Computed values

When Fe2TiO5 (space group C2/c) is calculated with TM, the computed max. energy gap near E_F is 0.960 eV and the computed E_gap (HOMO-LUMO) is 0.960 eV. Measurements on Fe2TiO5 (Cmcm) find a band gap of 2.2 eV (n-type).